DFT results

r²SCAN predicts that the neutral Ca vacancy (V_Ca) in a sheet of CaPS₃ (40-site supercell, all Δμ = 0 relative to the elemental phases) has an E_f of 7.42 eV. rev-vdW-DF2 gives the neutral Ta vacancy (V_Ta) (site 2 of 3) in tantalum niobium tungsten carbide Ta₃Nb₃W₂C₄ (space group P3m1, No. 156) (48-site supercell, all Δμ = 0 relative to the elemental phases) (remark: doubtful: it includes the strain energy of another functional's geometry) an E_f of 4.65 eV.